Simulation summary

[PBE0] monoclinic HfO2 (P21/c), S on O's site next to Sr on Hf's site (remark: S_O–Sr_Hf(+4) may not be converged): transition level (4+/2+) above E_v = 1.98 eV
[r2SCAN+rVV10 with HSE06 band edges] Si2Se3S (Cm), P on Si's site: donor level (+/0) above E_v = 1.38 eV, donor level (+/0) below E_c = 1.51 eV, acceptor level (0/−) above E_v = 1.90 eV, acceptor level (0/−) below E_c = 0.99 eV
[r2SCAN with HSE06 band edges] monoclinic ZrSi2O6 (C2/c, No. 15), Zr-site vacancy (V_Zr) (remark: further charges may be stable): double acceptor level (−/2−) above E_v = 2.83 eV, double acceptor level (−/2−) below E_c = 3.96 eV, triple acceptor level (2−/3−) above E_v = 3.57 eV, triple acceptor level (2−/3−) below E_c = 3.22 eV, transition level (3−/4−) above E_v = 4.07 eV, transition level (3−/4−) below E_c = 2.72 eV
[HSE06] triclinic Ge4SeS3 (P-1, No. 2), Ga at the Ge position (Ga_Ge), site 2i at 0.38 0.25 0.88 (remark: further charges may be stable): transition level (+/−) above E_v = 0.56 eV, transition level (+/−) below E_c = 1.09 eV
[DD-RSH-CAM] monoclinic Tl3Cu3Ta2S8 (C2, No. 5), antisite Cu on the Ta sublattice (Cu_Ta): transition level (3−/4−) above E_v = 2.51 eV, transition level (3−/4−) below E_c = 0.59 eV
[HSE06] MgS (R3m), interstitial Mg (remark: further charges may be stable): double donor level (2+/+) above E_v = 3.69 eV, double donor level (2+/+) below E_c = 0.84 eV, donor level (+/0) above E_v = 3.95 eV, donor level (+/0) below E_c = 0.58 eV
[HSE06] triclinic MgS2O7 (P-1, No. 2), O-site vacancy (V_O), site 2i at 0.22 0.52 0.86 (remark: From another starting structure this defect rearranged the whole cell, so a lower form exists, its energies are upper limits, and its levels may be wrong): double donor level (2+/+) above E_v = 0.83 eV, double donor level (2+/+) below E_c = 7.03 eV, donor level (+/0) above E_v = 1.42 eV, donor level (+/0) below E_c = 6.44 eV, acceptor level (0/−) above E_v = 5.23 eV, acceptor level (0/−) below E_c = 2.63 eV
[PBE0] bixbyite In2O3 (Ia-3, No. 206), N at the O position paired with C at the O position (N_O–C_O) (remark: C_O–N_O(+5) may not be converged): transition level (5+/3+) above E_v = 1.80 eV
[HSE06] As2Se3 (C2/m), P on Se's site, site 4i at 0.27 0 0.33: transition level (+/−) above E_v = 0.35 eV, transition level (+/−) below E_c = 0.65 eV
[r2SCAN+rVV10 with HSE06 band edges] cubic Mg3HgSe4 (P-43m, No. 215), native Se interstitial (Se_i): double donor level (2+/+) above E_v = 0.39 eV, double donor level (2+/+) below E_c = 1.95 eV, donor level (+/0) above E_v = 0.53 eV, donor level (+/0) below E_c = 1.80 eV
[HSE06] tetragonal Hf2ON2 (I4/mmm, No. 139), antisite N on the O sublattice (N_O): acceptor level (0/−) above E_v = 0.98 eV, acceptor level (0/−) below E_c = 2.04 eV
[HSE06] monoclinic ZrO2, Ta at the Zr position paired with Al at the Zr position (Ta_Zr–Al_Zr) (remark: at or just beyond a band edge in HSE06): double acceptor level (−/2−) above E_v = 5.26 eV, double acceptor level (−/2−) below E_c = -0.05 eV
[HSE06] delta-GaSe (P63mc, No. 186), Cl at the Se position (Cl_Se), site 2a at 0 0 0.36: donor level (+/0) above E_v = 1.24 eV, donor level (+/0) below E_c = 0.62 eV, acceptor level (0/−) above E_v = 1.38 eV, acceptor level (0/−) below E_c = 0.48 eV
[r2SCAN with HSE06 band edges] triclinic NaPr(SeO4)2 (P-1, No. 2), Na-site vacancy (V_Na) (remark: further charges may be stable; 4f levels left out): acceptor level (0/−) above E_v = 1.48 eV, acceptor level (0/−) below E_c = 4.30 eV
[r2SCAN with HSE06 band edges] hexagonal Ca2CuZn2P3 (P63/mmc, No. 194), La at the Ca position (La_Ca): donor level (+/0) above E_v = 0.77 eV, donor level (+/0) below E_c = 0.12 eV
[HSE06] trigonal Sc2In4O9 (P-3c1, No. 165), N at the O position (N_O), site 12g at 0.04 0.36 0.92 (remark: further charges may be stable): transition level (3+/0) above E_v = 1.34 eV, transition level (3+/0) below E_c = 2.67 eV, acceptor level (0/−) above E_v = 2.14 eV, acceptor level (0/−) below E_c = 1.87 eV
[r2SCAN with HSE06 band edges] tetragonal KHF2, native H interstitial (H_i): transition level (+/−) above E_v = 6.05 eV, transition level (+/−) below E_c = 3.35 eV
[r2SCAN with HSE06 band edges] hexagonal MgCN2 (P63/mmc, No. 194), Dy at the Mg position (Dy_Mg) (remark: further charges may be stable; 4f levels left out): transition level (+/−) above E_v = 3.81 eV, transition level (+/−) below E_c = 1.16 eV
[DD-RSH-CAM] rhombohedral HgGa4As4Se (R3m, No. 160), Si at the Ga position (Si_Ga), site 3a at 0 0 0.4: donor level (+/0) above E_v = 1.15 eV, donor level (+/0) below E_c = 0.00 eV
[HSE06] Ge(TeO3)2 (P21/c), interstitial H: donor level (+/0) above E_v = 3.69 eV, donor level (+/0) below E_c = 1.69 eV, acceptor level (0/−) above E_v = 4.01 eV, acceptor level (0/−) below E_c = 1.37 eV
[r2SCAN with HSE06 band edges] CuAl3P2Se2 (P-4m2), Se on P's site: donor level (+/0) above E_v = 1.83 eV, donor level (+/0) below E_c = 0.08 eV
[HSE06] monoclinic Sn2TeS3 (C2/m, No. 12), N at the S position (N_S), site 4i at 0.03 0 0.83: transition level (+/−) above E_v = 0.81 eV, transition level (+/−) below E_c = 0.25 eV
[HSE06] ZrGeO4 (I41/a), O vacancy (remark: further charges may be stable): transition level (2+/0) above E_v = 2.94 eV, transition level (2+/0) below E_c = 2.84 eV
[r2SCAN with HSE06 band edges] Na3Cd2AsO6 (C2/m), interstitial As: transition level (3+/+) above E_v = 2.28 eV, transition level (3+/+) below E_c = 0.69 eV, donor level (+/0) above E_v = 2.94 eV, donor level (+/0) below E_c = 0.03 eV
[HSE06] orthorhombic Si2N2O (Cmc21, No. 36), antisite N on the O sublattice paired with Al at the Si position (N_O–Al_Si): acceptor level (0/−) above E_v = 1.49 eV, acceptor level (0/−) below E_c = 5.12 eV, double acceptor level (−/2−) above E_v = 3.54 eV, double acceptor level (−/2−) below E_c = 3.07 eV
[r2SCAN with HSE06 band edges] tetragonal Ca3BN3 (P4/mmm, No. 123), Ca-site vacancy (V_Ca), site 2h at 0.5 0.5 0.28: acceptor level (0/−) above E_v = 0.05 eV, acceptor level (0/−) below E_c = 1.28 eV, double acceptor level (−/2−) above E_v = 0.20 eV, double acceptor level (−/2−) below E_c = 1.13 eV
[r2SCAN+rVV10 with HSE06 band edges] tetragonal Be(H2PO2)2 (P41212, No. 92), H-site vacancy (V_H), site 8b at 0.01 0.16 0.19: transition level (+/−) above E_v = 4.00 eV, transition level (+/−) below E_c = 3.52 eV
[HSE06] tetragonal CdIn2GeAs4 (I-42m, No. 121), Mg at the In position (Mg_In): acceptor level (0/−) above E_v = 0.02 eV, acceptor level (0/−) below E_c = 0.45 eV
[r2SCAN] tetragonal HfSiO4 (I41/amd, No. 141), Y at the Hf position paired with P at the Si position (Y_Hf–P_Si): transition level (0/2−) above E_v = 5.11 eV
[HSE06] MgO (Fm-3m), Al on Mg's site next to B on Mg's site (remark: Al_Mg–B_Mg(-1) has rearranged away from the named sites; Al_Mg–B_Mg can rearrange into a lower defect): transition level (+/−) above E_v = 5.76 eV, transition level (+/−) below E_c = 0.79 eV
[r2SCAN+rVV10 with HSE06 band edges] monoclinic Mg3Te2Se (Cc, No. 9), Eu at the Mg position (Eu_Mg), site 4a at 0 0.07 0: donor level (+/0) above E_v = 0.63 eV, donor level (+/0) below E_c = 2.57 eV
[r2SCAN+rVV10 with HSE06 band edges] triclinic RbSbS2 (P-1, No. 2), Cr at the Sb position (Cr_Sb), site 2i at 0.28 0.99 0.59 (remark: further charges may be stable): donor level (+/0) above E_v = 0.57 eV, donor level (+/0) below E_c = 2.12 eV, acceptor level (0/−) above E_v = 1.61 eV, acceptor level (0/−) below E_c = 1.08 eV